Computed values

non-crystalline In–Ga–Zn oxide with [In]:[Ga]:[Zn] = 2:3:1, O atom (bonded to 2 In and 2 Zn; 3.28 Å from the defect) at an O vacancy with one H 2.9 Å away (charge -1; as H on metal; the missing O was bonded to 1 In and 2 Ga; the metals nearest to the vacant site are Ga at 1.4 Å, Ga at 1.6 Å, In at 2.2 Å, Ga at 2.8 Å and Ga at 3.5 Å) by LAK on r2SCAN geometries (remark: such values missed their lab check; a learned potential made the glass; metals trap two of the electrons, and in HSE06 such forms are almost never as stable as charge +1) → quadrupole coupling C_Q of ¹⁷O 2.37 MHz
amorphous indium zinc oxide with an atomic In:Zn ratio of 2:1, O atom (bonded to 3 In and 1 Zn; 3.81 Å from the defect) at interstitial H (charge -1; as a hydroxyl; nearest metals Zn at 2.5 Å, Zn at 2.6 Å, Zn at 2.6 Å, In at 2.7 Å and In at 2.8 Å) by r2SCAN meta-GGA (remark: such values missed their lab check; a learned potential made the glass; it may ionize in a larger cell; metals trap two of the electrons, and in HSE06 such forms are almost never as stable as charge +1) → quadrupole coupling C_Q of ¹⁷O -1.80 MHz, field-gradient asymmetry η 0.81
GaP (gallium phosphide), lithium atom occupying a gallium lattice site, charge -1, spin 1/2, about C3v symmetry, nucleus: Ga with 4 P at 2.34 to 2.38 Å, 2.34 Å from the atom with the most spin, mean of 3 alike by DD-PBE0 on HSE06 geometries (remark: the isotropic part lacks core polarization) → isotropic ⁶⁹Ga hyperfine coupling a -40.1 MHz, axial ⁶⁹Ga hyperfine coupling b (A∥ = a + 2b) 2.34 MHz
amorphous In-Zn oxide (In:Zn = 1:2), Zn atom (neighbours O at 1.98, 1.99, 2.17 and 2.20 Å; H at 1.67 Å; nearest metal Zn at 2.92 Å; 1.67 Å from the defect) at interstitial H (charge -1; as H on metal; nearest metals Zn at 1.7 Å, Zn at 2.0 Å, In at 2.0 Å, In at 2.8 Å and Zn at 3.3 Å) by LAK on r2SCAN geometries (remark: such values missed their lab check; a learned potential made the glass; it may ionize in a larger cell; usually not the lowest form at this charge) → quadrupole coupling C_Q of ⁶⁷Zn -20.4 MHz, field-gradient asymmetry η 0.73
wurtzite AlN (space group P63mc), C on Al's site, net spin 0 μB at charge +1 and 1 μB at charge 0 by DD-r2SCAN → transition level above valence band (+1/0) 4.19 eV, transition level below conduction band (+1/0) 2.46 eV
BH2* on Cl-precovered Mo(321), 7.2 Cl nm⁻², slab area 1.11 × 10⁻¹⁴ cm² per cell by optB88-vdW//rev-vdW-DF2 (remark: the same calculation in rev-vdW-DF2 missed its lab check on clean surfaces; the layer rearranges into a higher form than its reference, and a lower one may exist) → formation energy (against BH3(g) and H2(g)) -1.98 eV, change in adsorption energy from the clean surface (positive if weaker) 0.56 eV
rutile (TiO2), zinc atom occupying a titanium lattice site, overall spin moment 0 μB when the defect charge is 0, 1 μB when it is -1, metastable arrangement when it is -1 by HISS (remark: one charge is never the lowest (negative U); depends on the cell's size; such values missed their lab check) → vertical photoionization energy (electron release from charge -1) 1.91 eV
a-InGaZnO4 (cooling rate 3 K/ps), O atom (neighbours Zn at 1.92 Å (which has 4 O), In at 2.07 Å (4 O), In at 2.12 Å (6 O), Zn at 2.16 Å (3 O); 2.67 Å from the defect) at an O vacancy with one H 2.2 Å away (charge -1; as H on metal; the missing O was bonded to 1 In, 1 Ga and 2 Zn; the metals nearest to the vacant site are Ga at 1.7 Å, Zn at 1.8 Å, Zn at 2.3 Å, In at 2.4 Å and Zn at 2.9 Å) by LAK on r2SCAN geometries (remark: such values missed their lab check; a learned potential made the glass; metals trap two of the electrons, and in HSE06 such forms are almost never as stable as charge +1) → quadrupole coupling C_Q of ¹⁷O -2.60 MHz, field-gradient asymmetry η 0.62
single interstitial V atom in a-Ni60Nb40, relaxed from the largest voids, site-averaged by PBEsol on r2SCAN geometries (remark: the same calculation in r2SCAN missed its lab check; a learned potential made the glass; single hops understate the barrier to diffusion) → barrier of the easiest single hop 1.24 eV
otherwise hydrogen-covered GaN(0001) surface, reaction Zn(C2H5)2(g) + NH2* → NH(ZnC2H5)* + C2H6(g) (exchange with a surface group; the two bonds swap partners) at a surface Ga atom, 3/4 ML H, with an H-terminated Ga neighbour, 1.05 nm² supercell by rev-vdW-DF2//r2SCAN+rVV10 (remark: not checked against measurements; a barrierless path may exist; a higher saddle may lie on the way; the saddle covers only a later part of the step; the saddle covers only part of the step; the surface rearranged as it relaxed) → reverse barrier (from the adsorbed products) 0.42 eV
MgO (magnesium oxide), boron atom occupying an oxygen lattice site, μ_i = μ_i(pure element) for every species by HSE06 hybrid DFT (remark: an unsure finite-size correction; not checked against measurements) → formation energy with Fermi level at valence band top (charge +5) -2.68 eV
intermetallic RuAl (space group Pm-3m), K impurity, Δμ_i ≤ 0 and vacancy E_f ≥ 0 as the only bounds on the rich limits, no limits from other compounds by optB86b-vdW on r2SCAN geometries (remark: the same calculation in r2SCAN missed its lab check; this route is in doubt) → equilibrium activation energy of diffusion by Al vacancies, from its most stable site (Ru-rich) 5.31 eV, equilibrium activation energy of diffusion by Al vacancies, from its most stable site (Al-rich) 9.09 eV
non-crystalline In–Ga–Zn oxide with [In]:[Ga]:[Zn] = 1:4:1, Ga atom (bonded to 4 O; 2.58 Å from the defect) at an O vacancy holding two H (charge 0; as two H on metals; the missing O was bonded to 2 Ga and 1 Zn; nearest metals Ga at 1.8 Å, Ga at 2.4 Å, Zn at 2.6 Å, Ga at 3.0 Å and Ga at 3.6 Å) by LAK on r2SCAN geometries (remark: such values missed their lab check; a learned potential made the glass; includes a lasting rearrangement of the glass) → quadrupole coupling C_Q of ⁷¹Ga 18.1 MHz
InP (F-43m) with Pb on 1.56% of the In sites (3.1×10²⁰ cm⁻³), periodic array of neutral dopants, at the undoped r2SCAN+rVV10 lattice, no spin-orbit coupling by r2SCAN meta-GGA (remark: not checked against measurements; one dopant per cell can't show mixed charge states) → number of free carriers per dopant in the host's bands 0.00
baddeleyite (ZrO2), tungsten atom occupying a zirconium lattice site, charge +1, spin 1/2, about C1 symmetry, nucleus: Zr with 7 O at 2.05 to 2.27 Å, 3.44 Å from the atom with the most spin by HSE06 hybrid DFT (remark: not checked against measurements) → quadrupole coupling eQVzz/h of ⁹¹Zr -25.6 MHz, field-gradient asymmetry η 0.42
tetragonal SrTiO3 (space group I4/mcm), Os on Ti's site, charge -1, spin 1/2, about C4h symmetry, nucleus: O with 1 Ti at 1.85 Å, 1 Os at 2.02 Å and 4 Sr at 2.77 to 2.80 Å, 2.02 Å from the atom with the most spin, mean of 2 alike by DD-PBE0 on HSE06 geometries (remark: some of the distortion may be the host's own) → isotropic ¹⁷O hyperfine coupling a -0.64 MHz, axial ¹⁷O hyperfine coupling b (A∥ = a + 2b) 0.92 MHz, quadrupole coupling eQVzz/h of ¹⁷O -2.91 MHz, net spin on the atom (in its Voronoi cell) 0.009 electrons
β-Ga2O3, pair made of a magnesium atom occupying a gallium lattice site and a nitrogen atom occupying an oxygen lattice site, charge +3, spin 1/2, on the O site with 3 Ga at a mean 1.91 Å and the Ga site with 6 O at a mean 2.00 Å, about C1 symmetry, nucleus: Ga with 3 O at 1.78 to 1.81 Å and 1 N at 2.17 Å, 2.17 Å from the atom with the most spin by DD-PBE0 on HSE06 geometries (remark: the isotropic part lacks core polarization) → isotropic ⁶⁹Ga hyperfine coupling a -29.7 MHz, axial ⁶⁹Ga hyperfine coupling b (A∥ = a + 2b) 3.48 MHz
amorphous indium gallium oxide with an atomic In:Ga ratio of 1:1, O atom (bonded to 2 In and 1 Ga; 2.66 Å from the defect) at an O vacancy (charge 0; the missing O was bonded to 1 In and 2 Ga; nearest metals Ga at 1.5 Å, Ga at 1.7 Å, In at 2.3 Å, In at 3.5 Å and In at 3.6 Å) by r2SCAN meta-GGA (remark: not checked against measurements; a learned potential made the glass; with the core hole its sign may differ) → initial-state O 1s binding-energy shift (relative to its element's mean in the defect-free film) -0.37 eV, initial-state O 1s binding-energy shift (relative to the same atom without the defect) -0.11 eV
bixbyite In2O3 (space group Ia-3), arsenic atom occupying an oxygen lattice site, total magnetization (μB): 1 for q = +2, 0 for q = +1 by HSE06 + one-dimensional multiphonon theory (remark: it has rearranged away from the named sites; one charge is never the lowest (negative U); the host also self-traps holes; the repulsion is overstated; such values missed their lab check badly, and real capture can be far faster) → direct multiphonon capture cross-section at 300 K (hole capture at charge +1) 4.8e-24 cm², direct multiphonon capture cross-section at 450 K (hole capture at charge +1) 8.4e-23 cm², direct multiphonon capture coefficient at 300 K (hole capture at charge +1) 2.5e-17 cm³/s, activation energy of the capture cross-section near 300 K (hole capture at charge +1) 0.19 eV
one B atom on suspended monolayer h-BN with a tetravacancy from removing one N and its three nearest neighbours, its 6 edge atoms each passivated by one H, at a site where it displaces an atom of the sheet by r2SCAN+rVV10 (remark: bonds of the sheet break open) → distance from the sheet's mid-plane 0.43 Å, lateral distance from the defect's centre 1.45 Å, shortest distance from the guest B to the sheet's H 1.21 Å, shortest distance from the guest B to the sheet's N 1.49 Å
gas-phase metathesis reaction between Zr(N(CH3)2)4 and SiH2Cl2 yielding Zr(N(CH3)2)3Cl plus SiH2ClN(CH3)2 by transition-state theory with Eckart tunneling on r2SCAN-D4//ωB97X-D3(BJ) (remark: not checked against measurements; overstated, as the saddle lies below the reactants) → log10 of the rate constant in cm³ molecule⁻¹ s⁻¹ (100 °C, high-pressure limit) -13.0, log10 of the rate constant in cm³ molecule⁻¹ s⁻¹ (200 °C, high-pressure limit) -13.8, log10 of the rate constant in cm³ molecule⁻¹ s⁻¹ (300 °C, high-pressure limit) -14.2, log10 of the rate constant in cm³ molecule⁻¹ s⁻¹ (400 °C, high-pressure limit) -14.5
hexagonal La2O3 (space group P-3m1), Sb on La's site, net spin 0 μB at charge +2 and 1 μB at charge +1, in a metastable form at charge +2 by r2SCAN meta-GGA (remark: one charge is never the lowest (negative U); this method missed its lab check) → transition level above valence band (+2/+1) 1.06 eV, transition level below conduction band (+2/+1) 3.17 eV
6-layer WS2 stacked AbA BcB CaC BcB AbA BcB from bottom to top, anion positions in capital letters, lowest atomic plane first by rev-vdW-DF2 (remark: not checked against measurements) → mean electrostatic potential at layer 2's atoms minus layer 1's (from the bottom) -52.2 mV, mean electrostatic potential at layer 3's atoms minus layer 2's (from the bottom) -60.1 mV, mean electrostatic potential at layer 4's atoms minus layer 3's (from the bottom) 60.2 mV, mean electrostatic potential at layer 5's atoms minus layer 4's (from the bottom) 60.6 mV, mean electrostatic potential at layer 6's atoms minus layer 5's (from the bottom) -68.4 mV
HfZrO4 (hafnium zirconium oxide) (space group Pc), pair made of a tantalum atom occupying a hafnium lattice site and an oxygen vacancy, ordered alloy, ground-state structure in each charge state by HSE06 hybrid DFT (remark: not checked against measurements) → change in formation energy at a hydrostatic volume change of -1.5% (charge +3, Fermi level at the valence band top) -4 meV, change in formation energy at a hydrostatic volume change of +1.5% (charge +3, Fermi level at the valence band top) -20 meV, change in formation energy at -2% biaxial strain in the (001) plane (charge +3, Fermi level at the valence band top) 112 meV, change in formation energy at +2% biaxial strain in the (001) plane (charge +3, Fermi level at the valence band top) -225 meV, change in formation energy at -1% strain under uniaxial stress along [100] (charge +3, Fermi level at the valence band top) 60 meV, change in formation energy at +1% strain under uniaxial stress along [100] (charge +3, Fermi level at the valence band top) -78 meV